We ran r2SCAN+rVV10 on bis(cyclopentadienyl)nickel adsorbed on H/Si(100)-(2×1) at one H per dimer atom (1.18 nm² supercell) and found that its change in the cell's dipole moment on adsorption (positive if its positive end points outward) is 0.12 e Å, its zero-point correction to the adsorption energy is 0.01 eV and its harmonic entropy of adsorption (250 °C, 1 bar) is -154 J/(mol K).

We ran r2SCAN+rVV10 on H2 adsorbed on a full inhibitor layer of butyltrihydroxysilane (bound by Si(nBu)(OH)3 + H* → SiC4H11O2* + H2O; 2.8 per nm²) on a-SiO2 (4.1 OH/nm²) (1.45 nm² supercell) (remark: one patch of a glass that a learned potential made; the slab has a lower form) and found that its change in the cell's dipole moment on adsorption (positive if its positive end points outward) is -0.01 e Å, its zero-point correction to the adsorption energy is 0.05 eV and its harmonic entropy of adsorption (250 °C, 1 bar) is -68 J/(mol K).

We ran r2SCAN+rVV10 on H2 adsorbed on a full inhibitor layer of benzotriazole (bound by benzotriazole → C6H4N3* + ½ H2; 5.0 per nm²) on TiN (100), bare (1.78 nm² supercell) and found that its change in the cell's dipole moment on adsorption (positive if its positive end points outward) is 0.01 e Å, its change in work function on adsorption is -0.02 eV, its zero-point correction to the adsorption energy is 0.14 eV and its harmonic entropy of adsorption (250 °C, 1 bar) is -108 J/(mol K).

We ran r2SCAN+rVV10 on bis(ethylbenzene)molybdenum adsorbed on bare amorphous Al2O3 (1.11 nm² cell) (remark: crowded by its periodic images; includes a rearrangement of the surface; one patch of a glass that a learned potential made) and found that its change in the cell's dipole moment on adsorption (positive if its positive end points outward) is 1.42 e Å, its zero-point correction to the adsorption energy is 0.08 eV and its harmonic entropy of adsorption (250 °C, 1 bar) is -215 J/(mol K).

We ran r2SCAN+rVV10 on tricarbonyl(2,3-dimethylbutadiene)ruthenium adsorbed on amorphous HfO2 with 6.7 F per nm² (1.19 nm² cell) (remark: one patch of a glass that a learned potential made; the slab has a lower form) and found that its change in the cell's dipole moment on adsorption (positive if its positive end points outward) is 0.59 e Å, its zero-point correction to the adsorption energy is 0.03 eV and its harmonic entropy of adsorption (250 °C, 1 bar) is -210 J/(mol K).

We ran r2SCAN+rVV10 on Mo(CO)6 adsorbed on (2×1)-O/W(110) with 1/2 ML of O at 3-fold sites (1.13 nm² supercell) (remark: a bond of the adsorbed molecule is much longer than in the gas) and found that its change in the cell's dipole moment on adsorption (positive if its positive end points outward) is -0.25 e Å, its change in work function on adsorption is 0.36 eV, its zero-point correction to the adsorption energy is -0.01 eV and its harmonic entropy of adsorption (250 °C, 1 bar) is -209 J/(mol K).

When bis(N,N'-diisopropylacetamidinato)cobalt adsorbed on a-Si3N4 surface bearing 4.3 NH2 groups and 4.3 NH groups per nm² (2.33 nm² supercell) is calculated with r2SCAN+rVV10 (remark: one patch of a glass that a learned potential made; the slab has a lower form), the change in the cell's dipole moment on adsorption (positive if its positive end points outward) is 0.11 e Å, the zero-point correction to the adsorption energy is 0.04 eV and the harmonic entropy of adsorption (250 °C, 1 bar) is -220 J/(mol K).

We ran r2SCAN+rVV10 on MoCl5 adsorbed on θ-TaN(0001), with a full layer of NH in the places of the next N (0.89 nm² cell) (remark: crowded by its periodic images; includes a change of the surface's moments; the adsorbed molecule is an ion) and found that its change in the cell's dipole moment on adsorption (positive if its positive end points outward) is -1.38 e Å, its change in work function on adsorption is 2.82 eV, its zero-point correction to the adsorption energy is 0.00 eV and its harmonic entropy of adsorption (250 °C, 1 bar) is -172 J/(mol K).